Mn on W's site beside O on Se's site in free-standing monolayer 2H-WSe2
functional: HSE06 hybrid DFT
remark: such sites, shapes and spins missed their lab check
distance from the Mn atom to its nearest neighbour, O (charge -2): 2.13 Å
Bader charge of the Mn atom (charge -2): 1.17 e
distance from the O atom to its nearest neighbour, W (charge -2): 1.99 Å
Bader charge of the O atom (charge -2): -1.18 e